Calculated properties

amorphous Cu$_{0.57}$Zr$_{0.43}$ was studied in r2SCAN meta-GGA (remark: a learned potential made the glass; the density missed its lab check), where its mean coordination by solid-angle shells equals 12.077 and its mean bond length by solid-angle shells equals 2.851 Å.

Bi2MgIrO6 (space group P21/c) was studied in r2SCAN meta-GGA, where its zz component of the Ir electric-field-gradient tensor in its principal axis system equals -20.6 ×10²¹ V/m², its EFG asymmetry (Ir) equals 0.53, its Ir NQCC (absolute value) equals 407 MHz and its highest ν$_{NQR}$(Ir) equals 213 MHz.

Ta2Ru3Sn (space group Pmmm) was studied in r2SCAN meta-GGA, where its net magnetic moment μ equals 0.00 μB per atom.

amorphous In12Te88 was studied in r²SCAN+rVV10, where its energy of formation ΔE$_{f}$ equals -0.013 eV atom⁻¹.